Computed values

Tricarbonyl(trimethylenemethane)ruthenium adsorbed on amorphous SiO2 with a surface F density of 4.1 nm⁻² (A = 1.45 nm², P = 10 Pa) was studied in transition-state theory on HSE06-D3(BJ)//r2SCAN+rVV10 (remark: not checked against measurements; one patch of a glass that a learned potential made; the slab has a lower form), where its log10(equilibrium coverage) of the molecularly adsorbed species at 250 °C, as a fraction of sites and with reactions neglected equals -6.7.